| formula | method | remark | result |
|---|---|---|---|
| a-Al0.8Ge0.2O1.16N0.29 deposited on GaN | r²SCAN with hybrid band edges | a learned potential made the glass; this method failed a lab check: barrier for electrons | conduction-band offset (insulator minus the semiconductor) 1.801 eV |
| monolayer InSe on TiC(100) | r²SCAN+rVV10 with HSE06 band edges | this method failed a lab check: a barrier's change between two contacts, against spectra | φ_Bn 0.51 eV; φ_Bp 1.902 eV |
| HfSeS/MoSSe heterobilayer | r²SCAN+rVV10 | - | E_bind 15.56 meV Å⁻²; interlayer distance 3.47 angstrom; interlayer dipole step 0.035 eV |
| I-42d CuGaSe2(110) on I-42d MgSiAs2(110) | r²SCAN+rVV10 with HSE06 band edges | this method missed its lab check | valence-band offset (film minus the substrate) 0.13 eV; conduction-band offset (film minus the substrate) -0.27 eV |
| film of SrNb2O6(011) on InNbO4(11-1) | r²SCAN+rVV10 | - | work of separation 0.81 J m-2; smallest cross-interface atomic separation 2.19 angstrom; dipole potential step across the interface -1.49 eV |
| PtSn2 on InGaAs2(110) | r²SCAN with HSE06 band edges | this method failed its lab check | φ_Bn 0.03 eV; φ_Bp 0.49 eV |
| a-Ti0.7Mg0.3O1.7 deposited on In2AsP | dielectric-dependent PBE0 | a learned potential made the glass; this method failed its lab check | calculated band-gap energy of the gate insulator 4.979 eV |
| I-42d CuGaTe2(110) on P21/c As2Se3(010) | r²SCAN+rVV10 | - | work of separation 0.31 J m-2; smallest cross-interface atomic separation 2.49 angstrom; dipole potential step across the interface 0.28 eV |